| Crystal | Space group | System | Method | Remark | Result |
|---|---|---|---|---|---|
| gas-phase ion-pair formation e⁻ + YCl2(NEtMe) → YCl2⁻ + NEtMe⁺ (rearranged) + e⁻ | - | - | B2GP-PLYP-D3(BJ)//ωB97X-D3(BJ) | not checked against measurements | thermodynamic threshold energy at 0 K 7.44 eV |
| fluorinated bixbyite In2O3(111), with 3.4 bridging F per nm², after adsorbing 4.5 HF per nm² | - | reaction HF(g) → HF(surface, split or whole), 1.78 nm² cell | rev-vdW-DF2//r2SCAN+rVV10 | not checked against measurements; a rebuilt layer, which a real surface needn't reach | average ΔE of reaction over the coverage range from zero to the present coverage -1.08 eV; average reaction energy from 3.4 per nm² to this coverage -1.06 eV |
| GaAs | F-43m, cubic | Si_Ga at the As core of the 30° Shockley partial dislocation, Burgers vector 1/6⟨112⟩, line along ⟨110⟩, glide plane (111), core structure: glide set, with its core atoms paired along the line, one defect per 16.0 Å of line | dielectric-dependent r2SCAN hybrid on r2SCAN geometries | the same calculation in r2SCAN missed its lab check in Si; includes the potential of a charged line, which depends on the cell | binding energy to the dislocation in charge state +1 (positive = attractive) 0.07 eV |
| an adlayer of atomic O on Si-terminated TaSi2(10-12) | - | 1.53 nm² cell | optB88-vdW//rev-vdW-DF2 | not checked against measurements; the surface itself rearranges; may be far too high, as forms that rebuild the surface were set aside | mean formation energy per adsorbate at 19.6 per nm², against O2(g) -3.81 eV |
| gaseous SbH2(OiPr) | - | name: dihydrido(isopropoxo)antimony | B2GP-PLYP-D3(BJ)//ωB97X-D3(BJ) | not checked against measurements; the ion is at best metastable | IP_ad 8.69 eV |
| aqueous conversion of [Ce(C6H5O2)(H2O)7]²⁺ (capped square antiprismatic, doublet, ligand bound by 1 phenolic O and 1 phenolic OH, protonated at coordinated phenolic O) to [Ce(C6H5O2)(H2O)8]²⁺ (tricapped trigonal prismatic, doublet, ligand bound by 1 phenolic O, protonated at phenolic O) | - | balanced by liquid water; ligand, in any protonation state: catecholate | ωB97M-V/SMD//B3LYP-D4 with no outer waters | not checked against measurements | standard free energy change ΔG° at 25 °C 10.9 kJ mol⁻¹ |
| H2 on Ni/Si-terminated NiSi(111) in the presence of preadsorbed silicon (10.4 × 10¹⁴ atoms/cm²) | - | slab cell with a surface area of 1.16 nm² | rev-vdW-DF2 | this method missed its lab check on clean surfaces | adsorption energy E_ads (negative = bound) -0.08 eV; change in E_ads with respect to the pristine surface (positive = less strongly bound) -0.01 eV |
| one Mo atom on free-standing monolayer 1H-WSe2 with a vacancy of one W and three of its Se neighbours (cut from the upper face) | - | where it lands from above, in a periodic sheet of 77 atoms | r2SCAN+rVV10 | - | ε_HOMO relative to E_vac on the atom's side -5.11 eV; lowest unoccupied molecular orbital (LUMO) energy with respect to the vacuum on the atom's side of the sheet -4.53 eV |